[DFT-r2SCAN] rhombohedral InGaZnO4 (R3m) with W substituting for 25% of the Ga (3.1×10²¹ dopants per cm³), crystal with Ga and Zn in separate layers, periodic array of neutral dopants, at the undoped r2SCAN lattice, site symmetry m, no spin-orbit coupling (remark: not checked against measurements; another form is close in energy, and other methods may prefer it; its carriers are neither clearly free nor bound): total magnetic moment per dopant = 2.6 Bohr magnetons, W local moment = 1.80 Bohr magnetons, magnetic moment on the ligands of W = 0.17 Bohr magnetons
[TASK on r²SCAN geometries] hexagonal SiC (4H, P6₃mc) containing 7.6×10²⁰ Ga atoms/cm³ in place of 1.56% of the C atoms, periodic array of neutral dopants, site beside 4 Si (hexagonal), at the undoped r2SCAN lattice, site symmetry 3m, no spin-orbit coupling (remark: not checked against measurements; another form is close in energy, and other methods may prefer it): total magnetic moment per dopant = 1 Bohr magnetons, Ga local moment = 0.24 Bohr magnetons, magnetic moment on the ligands of Ga = 0.17 Bohr magnetons
[DFT-r2SCAN] In2O3 (Ia-3) doped on In sites at an atomic ratio Nb/(Nb + In) = 6.25% (1.9×10²¹ cm⁻³), periodic array of neutral dopants, site beside 6 O, at the undoped r2SCAN lattice, site symmetry 2, no spin-orbit coupling (remark: not checked against measurements; another form is close in energy, and other methods may prefer it): total magnetic moment per dopant = 0.82 Bohr magnetons, Nb local moment = 0.61 Bohr magnetons, magnetic moment on the ligands of Nb = -0.02 Bohr magnetons
[DFT-r2SCAN] GaN (space group P6_3mc) doped with 6.1×10²⁰ cm⁻³ of Ge replacing 1.39% of the N atoms, periodic array of neutral dopants, at the undoped r2SCAN lattice, no spin-orbit coupling (remark: not checked against measurements): total magnetic moment per dopant = 1 Bohr magnetons, Ge local moment = 0.25 Bohr magnetons, magnetic moment on the ligands of Ge = 0.15 Bohr magnetons
[HSE06 on r²SCAN geometries] SiC (polytype 3C, space group F-43m, dopant B, C-site dopant occupancy 3.12%, concentration 1.5×10²¹ cm⁻³), periodic array of neutral dopants, at the undoped r2SCAN lattice, no spin-orbit coupling (remark: not checked against measurements; its carriers are neither clearly free nor bound): total magnetic moment per dopant = 1 Bohr magnetons, B local moment = 0.15 Bohr magnetons, magnetic moment on the ligands of B = 0.10 Bohr magnetons
[TASK on r²SCAN geometries] 3C-SiC (F-43m) with Al on 1.56% of the C sites (7.6×10²⁰ cm⁻³), periodic array of neutral dopants, at the undoped r2SCAN lattice, no spin-orbit coupling (remark: not checked against measurements): total magnetic moment per dopant = 1 Bohr magnetons, Al local moment = 0.15 Bohr magnetons, magnetic moment on the ligands of Al = 0.20 Bohr magnetons
[LAK on r²SCAN geometries] 4H-SiC (P63mc) with Ga on 2.78% of the C sites (1.3×10²¹ cm⁻³), periodic array of neutral dopants, site beside 4 Si (hexagonal), at the undoped r2SCAN lattice, site symmetry 3m, no spin-orbit coupling (remark: not checked against measurements; another form is close in energy, and other methods may prefer it): total magnetic moment per dopant = 1 Bohr magnetons, Ga local moment = 0.27 Bohr magnetons, magnetic moment on the ligands of Ga = 0.17 Bohr magnetons
[DFT-r2SCAN] InGaZnO4 (R3m) with W on 11.1% of the Ga sites (1.4×10²¹ cm⁻³), crystal with Ga and Zn in separate layers, periodic array of neutral dopants, at the undoped r2SCAN lattice, site symmetry m, no spin-orbit coupling (remark: not checked against measurements; another form is close in energy, and other methods may prefer it): total magnetic moment per dopant = 2.01 Bohr magnetons, W local moment = 1.50 Bohr magnetons, magnetic moment on the ligands of W = 0.16 Bohr magnetons
[HSE06 on r²SCAN geometries] W-doped β-Ga2O3 (C2/m, 4.17% of Ga sites substituted, 1.6×10²¹ cm⁻³), periodic array of neutral dopants, site beside 6 O, at the undoped r2SCAN lattice, site symmetry m, no spin-orbit coupling (remark: not checked against measurements): total magnetic moment per dopant = 3 Bohr magnetons, W local moment = 2.33 Bohr magnetons, magnetic moment on the ligands of W = 0.09 Bohr magnetons
[r²SCAN on r²SCAN+rVV10 geometries] 2H-MoSe2 (space group P63/mmc) with N replacing 2.08% of the Se atoms (6.7×10²⁰ cm⁻³), bulk layered crystal, periodic array of neutral dopants, at the undoped r2SCAN+rVV10 lattice, no spin-orbit coupling (remark: not checked against measurements; its carriers are neither clearly free nor bound): total magnetic moment per dopant = 0.65 Bohr magnetons, N local moment = 0.11 Bohr magnetons, magnetic moment on the ligands of N = 0.04 Bohr magnetons
[LAK on r²SCAN geometries] Mo-doped β-Ga2O3 (C2/m, 8.33% of Ga sites substituted, 3.2×10²¹ cm⁻³), periodic array of neutral dopants, site beside 6 O, at the undoped r2SCAN lattice, no spin-orbit coupling (remark: not checked against measurements): total magnetic moment per dopant = 3 Bohr magnetons, Mo local moment = 2.54 Bohr magnetons, magnetic moment on the ligands of Mo = 0.14 Bohr magnetons
[DFT-r2SCAN] GaN (space group P6_3mc) doped with 9.2×10²⁰ cm⁻³ of Ge replacing 2.08% of the N atoms, periodic array of neutral dopants, at the undoped r2SCAN lattice, no spin-orbit coupling (remark: not checked against measurements): total magnetic moment per dopant = 1 Bohr magnetons, Ge local moment = 0.25 Bohr magnetons, magnetic moment on the ligands of Ge = 0.15 Bohr magnetons
[LAK on r²SCAN geometries] Ta-doped β-Ga2O3 (C2/m, 8.33% of Ga sites substituted, 3.2×10²¹ cm⁻³), periodic array of neutral dopants, site beside 6 O, at the undoped r2SCAN lattice, no spin-orbit coupling (remark: not checked against measurements; dopant states pin the Fermi level, so the carrier count is an estimate): total magnetic moment per dopant = 1.34 Bohr magnetons, Ta local moment = 0.95 Bohr magnetons, magnetic moment on the ligands of Ta = 0.02 Bohr magnetons
[TASK on r²SCAN geometries] 4H-SiC (P63mc) with N on 1.56% of the Si sites (7.6×10²⁰ cm⁻³), periodic array of neutral dopants, site beside 4 C (quasi-cubic), at the undoped r2SCAN lattice, site symmetry m, no spin-orbit coupling (remark: not checked against measurements; another form is close in energy, and other methods may prefer it): total magnetic moment per dopant = 1 Bohr magnetons, N local moment = 0.26 Bohr magnetons, magnetic moment on the ligands of N = 0.27 Bohr magnetons
[LAK on r²SCAN geometries] 4H-SiC (space group P6₃mc) in which Bi replaces 6.25% of the C atoms (3.0×10²¹ cm⁻³), periodic array of neutral dopants, site beside 4 Si (hexagonal), at the undoped r2SCAN lattice, site symmetry 3m, no spin-orbit coupling (remark: not checked against measurements; another form is close in energy, and other methods may prefer it): total magnetic moment per dopant = 0.54 Bohr magnetons, Bi local moment = 0.13 Bohr magnetons, magnetic moment on the ligands of Bi = 0.06 Bohr magnetons
[DFT-r2SCAN] cubic SiC (3C, F-43m) doped with 4.5×10²⁰ cm⁻³ N (0.926% of the Si sites), periodic array of neutral dopants, at the undoped r2SCAN lattice, site symmetry 3m, no spin-orbit coupling (remark: not checked against measurements): total magnetic moment per dopant = 1 Bohr magnetons, N local moment = 0.19 Bohr magnetons, magnetic moment on the ligands of N = 0.29 Bohr magnetons
[TASK on r²SCAN+rVV10 geometries] 2H-WS2 (space group P63/mmc) with Cl replacing 1% of the S atoms (3.7×10²⁰ cm⁻³), bulk layered crystal, periodic array of neutral dopants, at the undoped r2SCAN+rVV10 lattice, no spin-orbit coupling (remark: not checked against measurements; its carriers are neither clearly free nor bound): total magnetic moment per dopant = 0.90 Bohr magnetons, Cl local moment = 0.04 Bohr magnetons, magnetic moment on the ligands of Cl = 0.59 Bohr magnetons
[TASK on r²SCAN geometries] rhombohedral InGaZnO4 (R3m) with Nb substituting for 25% of the Ga (3.1×10²¹ dopants per cm³), crystal with Ga and Zn in separate layers, periodic array of neutral dopants, at the undoped r2SCAN lattice, site symmetry m, no spin-orbit coupling (remark: not checked against measurements; another form is close in energy, and other methods may prefer it; its carriers are neither clearly free nor bound): total magnetic moment per dopant = 1.55 Bohr magnetons, Nb local moment = 1.06 Bohr magnetons, magnetic moment on the ligands of Nb = -0.03 Bohr magnetons
[HSE06 on r²SCAN geometries] GaN (hexagonal, P63mc) with 6.25% Zn occupancy on the Ga site (2.7×10²¹ cm⁻³), periodic array of neutral dopants, at the undoped r2SCAN lattice, no spin-orbit coupling (remark: not checked against measurements; its carriers are neither clearly free nor bound): total magnetic moment per dopant = 0.85 Bohr magnetons, Zn local moment = 0.06 Bohr magnetons, magnetic moment on the ligands of Zn = 0.57 Bohr magnetons
[DFT-r2SCAN] SnO2:Nb (P42/mnm, 4.17% of the Sn sublattice, [Nb] = 1.1×10²¹ cm⁻³), periodic array of neutral dopants, at the undoped r2SCAN lattice, no spin-orbit coupling (remark: not checked against measurements; dopant states pin the Fermi level, so the carrier count is an estimate): total magnetic moment per dopant = 0.79 Bohr magnetons, Nb local moment = 0.58 Bohr magnetons, magnetic moment on the ligands of Nb = -0.05 Bohr magnetons
[DFT-r2SCAN] SiC (polytype 3C, space group F-43m, dopant In, C-site dopant occupancy 3.12%, concentration 1.5×10²¹ cm⁻³), periodic array of neutral dopants, at the undoped r2SCAN lattice, no spin-orbit coupling (remark: not checked against measurements): total magnetic moment per dopant = 1.01 Bohr magnetons, In local moment = 0.23 Bohr magnetons, magnetic moment on the ligands of In = 0.19 Bohr magnetons
[DFT-r2SCAN] cubic SiC (3C, F-43m) doped with 4.5×10²⁰ cm⁻³ B (0.926% of the C sites), periodic array of neutral dopants, at the undoped r2SCAN lattice, no spin-orbit coupling (remark: not checked against measurements; its carriers are neither clearly free nor bound): total magnetic moment per dopant = 0.71 Bohr magnetons, B local moment = 0.09 Bohr magnetons, magnetic moment on the ligands of B = 0.06 Bohr magnetons
[TASK on r²SCAN geometries] ZnO (P63mc) with Ti on 2.08% of the Zn sites (8.8×10²⁰ cm⁻³), periodic array of neutral dopants, at the undoped r2SCAN lattice, no spin-orbit coupling (remark: not checked against measurements): total magnetic moment per dopant = 0.26 Bohr magnetons, Ti local moment = 0.26 Bohr magnetons, magnetic moment on the ligands of Ti = -0.04 Bohr magnetons
[DFT-r2SCAN] β-Ga2O3 (space group C2/m) doped with 9.5×10²⁰ cm⁻³ W substituting for 2.5% of the Ga, periodic array of neutral dopants, site beside 6 O, at the undoped r2SCAN lattice, no spin-orbit coupling (remark: not checked against measurements; dopant states pin the Fermi level, so the carrier count is an estimate): total magnetic moment per dopant = 2.92 Bohr magnetons, W local moment = 2.22 Bohr magnetons, magnetic moment on the ligands of W = 0.11 Bohr magnetons